{"formula": "LaF3(0001)", "case": "ligand transfer F* + BF2Cl → Cl* + BF3, which hands Cl to a top La atom (originally bonded to 9 F), 1.33 nm² cell", "xc": "transition-state theory on ωB97M-V//r2SCAN+rVV10", "remark": "r2SCAN+rVV10 missed its lab check on barriers; a higher saddle may lie on the way; a lower path may exist; the products lie above the transition state", "log10 of the first-order rate constant in s⁻¹ for reaction of the adsorbed reactant at 150 °C": 9.8, "log10 of the first-order rate constant in s⁻¹ for reaction of the adsorbed reactant at 250 °C": 10.5, "log10 of the first-order rate constant in s⁻¹ for reaction of the adsorbed reactant at 350 °C": 11.0}
{"formula": "Si(001)-(2×1)-H surface with SB steps (rebonded)", "case": "reaction Ge2H6(g) + H* → GeH3* + GeH4(g) (exchange with a surface group; the molecule's Ge atom gives one of its own H atoms to the leaving group, and takes the surface's) at a surface Si atom that is rebonded to a step, 4.73 nm² surface cell", "xc": "transition-state theory on rev-vdW-DF2//r2SCAN+rVV10", "remark": "not checked against measurements", "log₁₀ of the first-order rate constant for reaction from the adsorbed state, in s⁻¹, at 800 °C": 7.2, "log₁₀ of the first-order rate constant for reaction from the adsorbed state, in s⁻¹, at 1000 °C": 8.2}